Simulation summary

With HSE, we obtain for In2Ga2PSb3 in No. 38 a calculated ε(lowest unoccupied) − ε(highest occupied) of 0.032 eV. Calculations on the (11-20) surface of LaPt2Ga in No. 194 (thickness t = 10.9 Å) with r²SCAN+SOC (remark: doubtful: it includes the strain energy of another functional's geometry) yield a surface energy per unit area of 1.23 J m-2.